First-principles data

At the hybrid DFT (HSE06) level, Si substituting for Al adjacent to Si substituting for Al in alpha-Al2O3 (R-3c, no. 167) (charge +1, spin 1/2, about C1 symmetry, nucleus: O with 3 Al at 1.80 to 1.91 Å, 2.3 Å from the atom with the most spin) (remark: this charge is never the stable one) shows a net p spin on the atom (in its PAW sphere) of 0.052 electrons.